We ran r²SCAN on Ti4Fe3Ir (P4/mmm) (remark: doubtful) and found that its atomic volume is 13.6 A^3/atom.
When SrPd2GaSi (P4/nmm) is calculated with r²SCAN, the density of states within about 0.4 eV of the Fermi energy is 0.535 states/eV per atom.
When YLuH2ClI3 (P3m1) (2:2 superlattice) is calculated with HSE06+D3, the direction-averaged hole mass mh (harmonic mean) is 1.304 m_e.
When γ′-Cu3Al is calculated with r²SCAN, the unit-cell edge length a is 4.189 Å, the b is 5.131 Å, the c-axis lattice parameter is 4.483 Å, the mass per unit volume is 7.500 g/cm^3, the average distance from each atom to its closest neighbor is 2.560 Å and the mean bond length at the Cu site for 12-fold coordination is 2.573 Å.
We ran PBEsol on AlN (F-43m) and found that its mass per unit volume is 3.245 g/cm^3, its average distance from each atom to its closest neighbor is 1.896 Å, its unit-cell edge length a is 4.378 Å and its mean bond length at the Al site for 4-fold coordination is 1.896 Å. When AlN (F-43m) is measured, a = 4.38 Å (zincblende, 298 K). When AlN (P63mc) is measured, the density is 3.255 g/cm³ (ceramic, 98-99.8% purity).
We ran r²SCAN on MnNiSi (Pnma) and found that its atomic volume is 12.0 A^3/atom.
We ran HSE06 on V2CoIrNi2Si6 (Pc) (2 + 2 superlattice) and found that its ΔHf is -0.44 eV/atom.
When Ba2Au2GaSn (Pmc2_1) (1:1 superlattice) is calculated with mBEEF, the calculated band-gap energy is 0.00 eV.
We ran r²SCAN on MgZr2In (P4/mmm) and found that its atomic volume is 21.8 A^3/atom.
When CoNiCu2 (Imm2) is calculated with PET-OMat-S (machine-learned potential), the atomic volume is 11.3 A^3/atom.
When MgAl2Se2S2 (C2) (1:1 superlattice) is calculated with B3LYP, the calculated band-gap energy is 4.35 eV.
We ran HSE06+D3 on a two-dimensional crystal of Te2As2S (bilayer, 0° twist, Te atop Te) and found that its electron affinity is 3.83 eV.